Computed values

Calculations on an O atom (bonded to 1 In, 1 Ga and 1 Zn; 3.51 Å from the defect) at an O vacancy holding one H (charge -1; as H on metal; the missing O was bonded to 2 Ga and 1 Zn; nearest metals Ga at 1.9 Å, Zn at 2.1 Å, Ga at 2.7 Å, Ga at 3.1 Å and Zn at 3.4 Å) in amorphous InGaZnO₄ (a-InGaZnO₄) with DFT-r2SCAN (remark: such values missed their lab check; a learned potential made the glass; it may ionize in a larger cell; metals trap two of the electrons, and in HSE06 such forms are almost never as stable as charge +1) yield a quadrupole coupling C_Q of ¹⁷O of 5.25 MHz and a field-gradient asymmetry η of 0.71.